Computed values

| Formula | Theory | Pt-P bond distance to the departing ligand in the reactant complex [Å] | Total WMBO to the leaving ligand | Relaxed force constant of the bond that breaks [N/m] | Total Bader charge of the departing ligand in the reactant complex [e] | ΔE_elec for dissociation into unrelaxed fragments [kJ/mol] |
|---|---|---|---|---|---|---|
| the gas-phase reaction Pt(PMe3)3 → Pt(PMe3)2 + PMe3 | PBE0-D3(BJ) | 2.251 | 0.55 | 186 | 0.18 | 194 |